Simulation summary

Task: estimate the DFT (PBE) result for a Mo1 N2 V1(11-20) slab (P-6m2) (film 8.5 angstroms in thickness) (remark: doubtful: it includes the strain energy of another functional's geometry).
Answer: surface energy σ 2.00 J m⁻²

Q: What does DFT (PBEsol) give for an ordered Ga$_{0.4}$Al$_{0.6}$As(11-20) slab (Cm) (film 6.0 angstroms in thickness)?
A: The surface energy σ is 0.81 J m⁻².

Q: What does r2SCAN meta-GGA give for a C1 N2 Nb3(010) slab (Amm2) (film 18.3 angstroms in thickness)?
A: The surface energy σ is 3.23 J m⁻².

Task: estimate the r2SCAN meta-GGA result for a Co1 Cu1 Sn2(11-20) slab (P-3m1) (film 6.0 angstroms in thickness) (remark: doubtful: it includes the strain energy of another functional's geometry).
Answer: surface energy σ 1.24 J m⁻²

Q: What does MACE-MPA-0 (machine-learned potential) give for a fluorite-type Al$_2$Cu(110) slab (Fm-3m) (film 10.2 angstroms in thickness)?
A: The surface energy σ is 1.14 J m⁻².

Q: What does r2SCAN meta-GGA give for the (001) surface of wolframite InTaO4 (P2/c) (5.2 Å film)?
A: The surface energy σ is 1.41 J m⁻².

Task: estimate the DFT (PBEsol) result for an ordered Cd$_{0.5}$Zn$_{0.5}$S(11-20) slab (R3m) (film 7.9 angstroms in thickness).
Answer: surface energy σ 0.37 J m⁻²

Task: estimate the SevenNet-l3i5 (machine-learned potential) result for the (001) surface of rock-salt ZrN (Fm-3m) (4.6 Å film).
Answer: surface energy σ 1.25 J m⁻²

Task: estimate the DFT (PBE) result for a lutetium mononitride(001) slab (Fm-3m) (film 14.3 angstroms in thickness).
Answer: surface energy σ 1.15 J m⁻²

Task: estimate the rigid-ion Morse (force field) result for an ordered Zr$_{0.5}$Ti$_{0.5}$O$_2$(100) slab (C2/m) (film 5.1 angstroms in thickness).
Answer: surface energy σ 1.63 J m⁻²

Q: What does MS2 give for the (010) surface of GaAlAs2 (Pmc21) (20.8 Å film) (remark: doubtful: it includes the strain energy of another functional's geometry)?
A: The surface energy σ is 0.76 J m⁻².

Task: estimate the DFT (PBEsol) result for the (100) surface of B19 WIr (Pmma) (13.3 Å film).
Answer: surface energy σ 3.02 J m⁻²